Simulation summary

Compound; Space group; Method; Computed band gap [eV]
tetragonal NbGeAs; P4/nmm, tetragonal; HSE; 0.00